Simulation summary

We ran PBE0-D3(BJ)/SMD//B3LYP-D4 on H₃O⁺-assisted Si–O bond scission by HF in the aluminum silicate cluster SiF₃-OAl(OH)₂(H₂O) in water (3 additional explicit water molecules, 1 M preassociated etchant, associative pathway) (remark: this method missed its lab check; includes the metal's uptake of water; the metal may hold too few waters; forms with a further bridge, which can be much lower, were left out) and found that its Gibbs energy of the third intermediate relative to the separated reactants (adduct, 25 °C) is -48.1 kJ/mol, its Gibbs energy of the fourth transition state relative to the separated reactants (2 H transfers, 25 °C) is -43.6 kJ/mol, its Gibbs energy of the fourth intermediate relative to the separated reactants (adduct, 25 °C) is -58.1 kJ/mol, its Gibbs energy of the fifth transition state relative to the separated reactants (Si-O breaks, 25 °C) is -10.8 kJ/mol and its Gibbs energy of the product complex relative to the separated reactants (25 °C) is -34.1 kJ/mol.
We ran LC-ωPBE-D3(BJ)/SMD//B3LYP-D4 on the aqueous cleavage of the Sc-O bond of Sc(OH)2(H2O)-OSi(OH)3 (a cluster model of a silicate of Sc) by HF2⁻ (3 further explicit waters, etchant at 1 mol/L, a path on which the metal first binds the new group) (remark: this method missed its lab check; includes the metal's uptake of water; the metal may hold too few waters; forms with a further bridge, which can be much lower, were left out) and found that its Gibbs energy of the third intermediate relative to the separated reactants (with the bond whole and a new group other than water on the metal, 25 °C) is -85.7 kJ/mol, its Gibbs energy of the fourth transition state relative to the separated reactants (Sc-O breaks, 25 °C) is -62.0 kJ/mol and its Gibbs energy of the product complex relative to the separated reactants (25 °C) is -87.4 kJ/mol.
We ran r2SCAN-D4/SMD//B3LYP-D4 on aqueous Nb-O scission with H₂O₂ as the etching species (no O-O cleavage, NbO(OH)₂-ONbO(OH)₂ cluster for Nb₂O₅) (3 additional explicit H₂O, etchant at 1 mol L⁻¹, path starting with binding of the new group at the metal center) (remark: this method missed its lab check; includes the metal's uptake of water; the metal may hold too few waters; forms with a further bridge, which can be much lower, were left out) and found that its Gibbs energy of the third intermediate relative to the separated reactants (with the bond whole and a new group other than water on the metal, 25 °C) is -61.8 kJ/mol and its Gibbs energy of the product complex relative to the separated reactants (25 °C) is -36.7 kJ/mol.
We ran ωB97M-V/SMD//B3LYP-D4 on the scission of the Si-N bond of SiF₃-N(SiH₃)₂ (a Si3N4 model cluster) by HF₂⁻ in aqueous solution (microsolvated by 4 extra waters, 1 mol/L etchant, associative route) (remark: this method missed its lab check) and found that its Gibbs energy of the third intermediate relative to the separated reactants (adduct, 25 °C) is -66.7 kJ/mol, its Gibbs energy of the fourth transition state relative to the separated reactants (Si-N breaks, 25 °C) is -59.6 kJ/mol and its Gibbs energy of the product complex relative to the separated reactants (25 °C) is -79.8 kJ/mol.
We ran ωB97M-V/C-PCM//B3LYP-D4 on rupture of the Si-N bond between Si(NH₂)₂ and NH in ring Si(NH₂)₂NH(SiH₂NH)₃ (cluster model of silicon nitride) by HF with H₃O⁺ in water (3 additional explicit water molecules, 1 M preassociated etchant, associative pathway) (remark: this method missed its lab check) and found that its Gibbs energy of the third intermediate relative to the separated reactants (adduct, 25 °C) is -81.9 kJ/mol, its Gibbs energy of the fourth transition state relative to the separated reactants (Si-F forms, 25 °C) is -42.6 kJ/mol, its Gibbs energy of the fourth intermediate relative to the separated reactants (adduct, 25 °C) is -139.7 kJ/mol, its Gibbs energy of the fifth transition state relative to the separated reactants (Si-N breaks, 25 °C) is -98.5 kJ/mol and its Gibbs energy of the product complex relative to the separated reactants (25 °C) is -140.7 kJ/mol.
When the aqueous cleavage of the Al-O bond of Al(OH)2(H2O)-OSi(OH)3 (a cluster model of a silicate of Al) by H3PO4 (3 further explicit waters, etchant at 1 mol/L, a path on which the metal first binds the new group) is calculated with r2SCAN-D4/SMD//B3LYP-D4 (remark: this method missed its lab check; includes the metal's uptake of water; the metal may hold too few waters; forms with a further bridge, which can be much lower, were left out), the Gibbs energy of the third intermediate relative to the separated reactants (with the bond whole and a new group other than water on the metal, 25 °C) is -43.1 kJ/mol and the Gibbs energy of the product complex relative to the separated reactants (25 °C) is -43.2 kJ/mol.
We ran r2SCAN-D4/SMD//B3LYP-D4 on the breaking of the Si-O bond in a cluster model of SiO₂, SiF₃-OSi(OH)₃, on reaction with H₃PO₄ in the aqueous phase (microsolvated by 2 extra waters, 1 mol/L etchant, associative route) (remark: this method missed its lab check) and found that its Gibbs energy of the third intermediate relative to the separated reactants (adduct, 25 °C) is 30.7 kJ/mol and its Gibbs energy of the product complex relative to the separated reactants (25 °C) is 20.5 kJ/mol.
When zirconium–oxygen bond rupture by H₂O₂ in water, with the oxygen–oxygen bond preserved, for the Zr(OH)₃–OSi(OH)₃ cluster representing zirconium silicate (3 additional explicit H₂O, etchant at 1 mol L⁻¹, path starting with binding of the new group at the metal center) is calculated with ωB97M-V/C-PCM//B3LYP-D4 (remark: this method missed its lab check; includes the metal's uptake of water; the metal may hold too few waters; forms with a further bridge, which can be much lower, were left out), the Gibbs energy of the third intermediate relative to the separated reactants (with the bond whole and a new group other than water on the metal, 25 °C) is -77.6 kJ/mol, the Gibbs energy of the fourth transition state relative to the separated reactants (2 H transfers, 25 °C) is -29.1 kJ/mol, the Gibbs energy of the fourth intermediate relative to the separated reactants (with the bond whole and a new group other than water on the metal, 25 °C) is -34.8 kJ/mol, the Gibbs energy of the fifth transition state relative to the separated reactants (Zr-O breaks, 25 °C) is -12.2 kJ/mol and the Gibbs energy of the product complex relative to the separated reactants (25 °C) is -35.2 kJ/mol.